First-principles data

| Compound | Case | Functional | Remark | Isotropic ³¹P hyperfine coupling a [MHz] | Axial ³¹P hyperfine coupling b (A∥ = a + 2b) [MHz] |
|---|---|---|---|---|---|
| GaP | vacancy–tellurium complex (V_Ga–Te_P), charge +1, spin 3/2, about C3v symmetry, nucleus: P with 4 Ga at 2.35 to 2.38 Å, 6.68 Å from the atom with the most spin, mean of 3 alike | PBEsol on HSE06 geometries | the ground state is unsure; not a gapped ground state in this method; the isotropic part lacks core polarization; in a test radical the isotropic part was over 25% off the all-electron value | 5.88 | 2.05 |